[DFT (LDA)] F6H3In2Tl (#12) (remark: doubtful: it includes the strain energy of another functional's geometry): energy of mixing from TlHF2 and InHF2 in the R-3m structure = -0.380 meV/atom
[HISS] Tl2InH3F6 (C2/m) (remark: doubtful: it includes the strain energy of another functional's geometry): energy of mixing from TlHF2 and InHF2 in the R-3m structure = -0.097 meV/atom